Computed values

RPBE//rev-vdW-DF2 run on N2O(ads) → NO(ads) + N(ads) on Rh(111) at an O precoverage of 9.9 nm⁻², 1.01 nm² cell (remark: the barrier may be far too high, as the path may not begin at the reactant's lowest pose; the layer rearranges into a higher form than its reference, and a lower one may exist; the search may have missed a lower arrangement of the layer; the saddle is mainly another motion than the bond's breaking; it binds differently on the clean surface) finished: energy of the transition state less that on the clean surface, both relative to the gas = 1.35 eV